We ran PET-OMAD-S (machine-learned potential) on Al4As3Sb in R3m and found that its lowest zone-center optical phonon frequency (negative if imaginary) is 47.09 cm^-1.

We ran r²SCAN+D3(BJ) on gallium aluminum phosphide (GaAlP2) in R3m and found that its lowest zone-center optical phonon frequency (negative if imaginary) is 85.17 cm^-1, its relative permittivity ε_r (electronic contribution, averaged over directions) is 10.32 and its mean long-wavelength refractive index is 3.212.

We ran SevenNet-0 (machine-learned potential) on Ca2Cd3As3 in P4mm (remark: doubtful: it relaxed to a cell whose proportions differ from the given one's by over 8%) and found that its lowest zone-center optical phonon frequency (negative if imaginary) is -118.0 cm^-1.

We ran Stillinger-Weber (force field) on cadmium mercury zinc telluride (CdHgZn2Te4) in P3m1 and found that its lowest zone-center optical phonon frequency (negative if imaginary) is 32.23 cm^-1.